DFT results

| Formula | Symmetry | System | Method | Remark | Result |
|---|---|---|---|---|---|
| Sr2AlSbO6 | Fm-3m | neutral Sb vacancy, 40-atom cell | LAK | doubtful | total magnetization of the cell 5 μ_B |
| tetragonal perovskite KNbO3 | - | Hf_Nb center, 1 in 6 | DFT (PBEsol) | doubtful: the moment doesn't fit the electron count, so bands are partly filled on this k-mesh | total magnetization of the cell 0.500 μ_B; maximum local spin moment 0.046 μ_B |